At the transition-state theory on optB88-vdW//r2SCAN+rVV10 (no better than guessing on published processes) level, the initial uptake of Mo(CO)6 with no inhibitor on bare NiAl(110) versus amorphous SiO2 with 4.1 OH per nm² (precursor at 10 Pa) (remark: r2SCAN+rVV10 missed its lab check on sticking probabilities; first steps on ideal surfaces, not a film's selectivity; one patch of a glass that a learned potential made; the slab has a lower form; this approach missed its lab check on selectivity) shows a log₁₀ of the uptake selectivity ratio, NiAl(110) over SiO<sub>2</sub>, at 150 °C of 4.5 and a log₁₀ of the uptake selectivity ratio, NiAl(110) over SiO<sub>2</sub>, at 250 °C of 2.4.